Formula; System; Functional; Remark; Shift in the O K-edge absorption threshold with respect to the same atom without the defect [eV]; O K-edge XAS centroid shift vs. the same atom in the defect-free structure [eV]
a-InGaZnO4 at a low density of 4.75 g/cm³; "O atom (of a hydroxyl; neighbours Zn at 2.05 Å (which has 5 O), In at 2.21 Å (5 O), In at 2.37 Å (6 O); H at 0.981 Å; 0.98 Å from the defect) at interstitial H (charge +1; as a hydroxyl; nearest metals In at 2.6 Å, In at 2.6 Å, Zn at 2.8 Å, In at 2.8 Å and Zn at 3.0 Å)"; r²SCAN with a full core hole; "such values missed their lab check; a learned potential made the glass"; 1.80; 0.73